Computed values

With DFT-LDA, we obtain for gray As (space group R-3m) (+4.5% uniaxial strain along [11-20], other dimensions held) a strain energy of 19.63 meV per atom and a uniaxial stress (+ tensile, − compressive) of 6.482 GPa.